According to GFN1-xTB (tight binding), rhombohedral InGa<sub>6</sub>As<sub>6</sub>Sb (R3m, no. 160) (at 4 GPa) has a volume of 23 Å³ per atom.
According to PET-OMat-S (machine-learned potential), rhombohedral CrHgO<sub>2</sub> (R-3m, no. 166) has a volume of 14 Å³ per atom.
According to PBEsol, tetragonal Nb<sub>5</sub>Mo<sub>3</sub> (P4/mmm, no. 123) (at 15 GPa) has a volume of 16 Å³ per atom.
At the TPSS level, rhombohedral VZrCN (R3m, no. 160) (uniaxial strain ε = +0.5% along [0001]) shows a volume of 11 Å³ per atom.
According to MACE-MPA-0 (machine-learned potential), GaAlO3 (Pnma) has a volume of 9 Å³ per atom.
At the r2SCAN level, monoclinic ScAg<sub>2</sub>BiS<sub>4</sub> (P2/m, no. 10) shows a volume of 21 Å³ per atom.
At the r2SCAN level, tetragonal WTa<sub>5</sub>Al<sub>2</sub> (P-4m2, no. 115) shows a volume of 17 Å³ per atom.
At the HSE06 level, Mg6TiSe8 (Fm-3m) shows a volume of 21 Å³ per atom.